BaInGaF6 (barium indium gallium fluoride) (space group P3m1), Ba_In by r²SCAN with HSE06 band edges -> ZPL for capture of a valence-band hole (initial charge state 0) 3.23 eV, lattice relaxation energy for hole capture by the 0 charge state 2.44 eV, average phonon energy for hole capture in charge state 0 40 meV, S (Huang–Rhys, lower bound) for h⁺ capture at q = 0 60.3, crossing-point barrier for nonradiative multiphonon hole capture by the center in charge state 0 0.07 eV
ZnTe (zinc telluride) (space group F-43m), As_i diffusion, zinc-blende, 1- charge state by HSE06 -> migration barrier for 3D diffusion 0.43 eV
CaGa2Se4 (calcium gallium selenide) (space group I422), V_Ca by r²SCAN+rVV10 with HSE06 band edges -> (-/0) acceptor level above the valence band 0.45 eV, (-/0) acceptor level below the conduction band 2.18 eV, (2-/-) double acceptor level above the valence band 0.64 eV, (2-/-) double acceptor level below the conduction band 1.99 eV
Hg2P3Cl(11-1) (space group C2/c), Hg-terminated, with Cl beneath by r2SCAN -> work function Φ 5.58 eV
WN2 (tungsten nitride) (space group Fd-3m), vanadium on the W site by r²SCAN with HSE06 band edges -> unpaired-spin count for q = 0 1, unpaired-spin count for q = -1 0.00
zinc blende GaAs, V_Ga–H_i pair by HSE06 (remark: v_Ga–H_i can rearrange into a lower defect) -> total magnetic moment in charge state -1 1 μ_B, total magnetic moment in charge state -2 0 μ_B
C12H14N2NiO4(10-1) (space group C2/c), terminated by half a layer of H, with 0.5 H (out of C2H), half a layer of H, half a layer of N, half a layer of C, half a layer of CH, half a layer of H, half a layer of H, H, H, half a layer of CH, half a layer of C, half a layer of N, half a layer of H, C2H0.5 (out of C2H), O, half a layer of H and O beneath by r²SCAN+rVV10 -> site-projected magnetic moment of the outermost Ni atoms 1.59 μ_B
orthorhombic Al2Mo3O12(100), O-terminated, with O and MoO beneath, from the bulk band edges by HSE06 -> CBM depth below vacuum 4.28 eV
takedaite (Ca3(BO3)2), (0001) surface, BO3-terminated, with 3 Ca beneath, from the bulk band edges by r2SCAN -> CBM depth below vacuum 0.03 eV
GeS2 (space group I-42d), F_S by r²SCAN with HSE06 band edges -> 0–0 transition energy for electron capture starting from charge state +1 1.89 eV, reorganization energy for electron capture by the q = +1 defect 1.16 eV, mean energy of the phonons coupled to electron capture by a center of charge +1 20 meV, lower limit of the Huang-Rhys parameter for electron capture at q = +1 58.7, classical electron capture barrier ΔE_b (initial charge +1) 0.11 eV, emission peak energy for radiative electron capture in charge state +1 0.72 eV
TiGeTe6 (space group C2/m), neutral V_Ti, Ti-rich regime by r²SCAN+rVV10 -> unrelaxed formation energy E_f 5.10 eV, change in total magnetic moment 0.0 μ_B
Ba8AgN2 (barium silver nitride) (space group C2/m), (110) surface, Ba-terminated, with Ba and N beneath by r²SCAN+rVV10 -> directionally averaged tensile surface stress 0.0 N/m
Ta3VO8 (tantalum vanadium oxide) (space group Cm) by r2SCAN -> DOS at E_F with SOC 0.08 per eV per atom, cohesive energy with SOC 7.01 eV atom⁻¹
Hf4AlSi4 (hafnium aluminum silicide) (space group C2/m), (001) surface, Al-terminated, with HfSi beneath by r2SCAN -> work function Φ 4.45 eV
SrZnAsI (space group R-3m) by r²SCAN+rVV10 -> electron affinity (EA) of a single layer 4.96 eV, vertical distance between the top and bottom atoms of a layer 11.18 Å, strain ε of the layer when freed from the bulk 0.0 %, d_interlayer (bulk) 14.65 Å, minimum interlayer atom–atom distance 4.27 Å
ZnSe1−xSx (x = 0.891) (space group F-43m), configurationally random alloy by r2SCAN -> average zinc–selenium nearest-neighbour (NN) separation 2.43 Å, average zinc–sulfur nearest-neighbour (NN) separation 2.34 Å
Cu2Al2Te3Se (space group C2), Mg_Al by r²SCAN+rVV10 with HSE06 band edges -> (-/0) acceptor level above the valence band 0.06 eV, (-/0) acceptor level below the conduction band 1.99 eV
LaxBi1−xVO4 (x = 0.625) (space group I41/amd), configurationally random alloy by HSE06 -> calculated fundamental gap including spin–orbit effects 4.39 eV
BaSn3O4 (space group P-62c), (10-10) surface, ending in Sn over BaO, from the bulk band edges by r2SCAN -> CBM depth below vacuum 2.38 eV
Co5B16 (space group Pmma), neutral Co vacancy, site 4i at 0.15 0 0.43, Co-rich by r2SCAN -> E_form 1.89 eV
CuAu-ordered Ga0.5Al0.5As, V_As by r²SCAN with HSE06 band edges (remark: further charges may be stable) -> emission linewidth at 300 K for hole capture by the 0 charge state 0.33 eV
Zn2InGaO5 (space group P63/mmc), (10-10) surface, ending in Zn2O3 over In2Ga2O4 by r2SCAN -> calculated surface band gap 1.68 eV
GeS (space group P21/m), H_i by r²SCAN+rVV10 with HSE06 band edges (remark: The perfect crystal gains by a distortion that a defect or a carrier set off in another calculation, so it is probably unstable at 0 K, and these numbers are for the undistorted form) -> (0/+) donor level above the valence band 0.37 eV, (0/+) donor level below the conduction band 0.10 eV
CaAgVO4 (calcium silver vanadium oxide) (space group Pnma), (010) surface, O-terminated, with CaAgVO2 beneath by r2SCAN -> directionally averaged tensile surface stress 0.6 N/m